First-principles data

When Ni1 Pd1 Zr4 (P4/mmm) is calculated with EAM (force field), the lowest optical phonon frequency at Γ (imaginary shown as negative) is 81.35 cm⁻¹. We ran DFT-HSE06 on ordered Hf0.75Ti0.25Ir (Imm2) (-1.5% biaxial strain in the (100) plane) and found that its average volume per atom is 16.3 A^3/atom. We ran DFT-PBEsol on ordered In0.25Al0.75As0.25P0.75 (R3m) and found that its formation energy from the elements is -0.43 eV atom⁻¹. We ran DFT-r2SCAN on corundum V2O3 (R-3c) (+2% biaxial strain in the (11-20) plane) (remark: doubtful; without LO-TO splitting) and found that its highest optical phonon frequency at Γ is 544 cm⁻¹. We ran HSE12s on Au1 Cu1 Mg1 Sc1 (F-43m) and found that its average volume per atom is 17.6 A^3/atom. We ran r²SCAN+D3(BJ) on Br6 K2 Th1 (P-31m) (+1% uniaxial strain along [11-20]) (remark: without LO-TO splitting) and found that its highest optical phonon frequency at Γ is 177 cm⁻¹. We ran LAK on Heusler MnPd2In (+1.5% biaxial strain in the (001) plane, other dimensions held) and found that its density of states within about 0.2 eV of the Fermi energy is 0.402 states/eV per atom, its average Fermi velocity is 8.753 10⁵ m/s, its spin polarization ratio near the Fermi energy is -16.31 % and its maximum spin magnetic moment on a single atom is 4.222 μ_B. As measured, unstrained MnPd2In (cubic, Fm-3m) has an ordered moment of 4.3 μB (for Mn, 4.2 K). When Ge1 Sb2 Se2 Te2 (R-3m) (+2% biaxial strain in the (10-10) plane) is calculated with PET-OMat-S (machine-learned potential), the lowest optical phonon frequency at Γ (imaginary shown as negative) is -41.32 cm⁻¹. When O2 S1 Sc2 (P-3m1) is calculated with DFT-HSE06, the calculated band gap E_g is 3.21 eV. When Ga1 N4 Sc2 Y1 (Pmm2) is calculated with DFT-r2SCAN, the lowest optical phonon frequency at Γ (imaginary shown as negative) is 117.7 cm⁻¹. When Ag2 Al1 Sr2 (Immm) is calculated with DFT-PBEsol, the lowest optical phonon frequency at Γ (imaginary shown as negative) is 82.48 cm⁻¹. We ran DFT-PBEsol on Ca1 O6 Pd1 Sb2 (R3) (remark: doubtful) and found that its hole effective mass m_h* harmonically averaged over directions is 3.864 mₑ.